First-principles data

## monoclinic Bi₂NiMnO₆ (010) surface (P2₁/c)
DFT (r2SCAN) results
surface energy per unit area: 0.98 J m-2